Computed values

According to hybrid DFT (HSE06), beta-KSiH3 has a computed direct band gap of 3.23 eV. At the hybrid DFT (HSE06) level, CrUTiO6 (P312) shows a computed direct band gap of 3.48 eV. According to r²SCANh, MnW6O12 (R-3) has a computed direct band gap of 1.98 eV, a computed fundamental gap including spin–orbit effects of 1.89 eV and a volumetric mass density of 9.77 g/cm^3. At the hybrid DFT (HSE06) level, zinc-blende ZnS (F-43m) shows a computed direct band gap of 3.37 eV. Experiment gives it a band gap of 3.54 eV (β, 300 K). At the hybrid DFT (HSE06) level, InTeI (P3m1) shows a computed direct band gap of 1.80 eV and a computed fundamental gap including spin–orbit effects of 1.45 eV. According to DFT (r2SCAN), P2O5 (Pnma) has a computed direct band gap of 4.41 eV. According to r²SCAN+U, V6Si2O13 (P-1) has a computed direct band gap of 0.90 eV. At the hybrid DFT (HSE06) level, CdZnAs4 (Cc) shows a computed direct band gap of 1.67 eV. According to hybrid DFT (HSE06), KOsCl6 (R-3) has a computed direct band gap of 2.22 eV. According to hybrid DFT (HSE06), InGaTeSe (R3m) has a computed direct band gap of 1.21 eV and a computed fundamental gap including spin–orbit effects of 1.14 eV. At the hybrid DFT (HSE06) level, Si2O(BO3)2 (Cm) shows a computed direct band gap of 7.65 eV, a volumetric mass density of 1.69 g/cm^3 and an E_compound − E_competing phases of 18 meV per atom. At the hybrid DFT (HSE06) level, wurtzite InSb shows a computed direct band gap of 0.37 eV. In the lab, InSb (ZnS type, F-43m) shows a band gap of 0.17 eV (298 K). At the HSE06+D3 level, rhombohedral MoS2 shows a computed direct band gap of 2.35 eV, a volumetric mass density of 5.34 g/cm^3 and an E_compound − E_competing phases of -259 meV per atom. In the lab, MoS2 (R3m) shows a density of 5.0098 g/cm³ (3R, single crystal). At the HSE06+D3 level, InGeSe (R-3m) shows a computed direct band gap of 0.78 eV, a volumetric mass density of 5.61 g/cm^3 and an E_compound − E_competing phases of 13 meV per atom. At the hybrid DFT (HSE06) level, Rb2In2TeS3 (C2/c) shows a computed direct band gap of 2.72 eV. According to hybrid DFT (HSE06), Zn2Pt2SnO8 (Pnnm) has a computed direct band gap of 2.98 eV.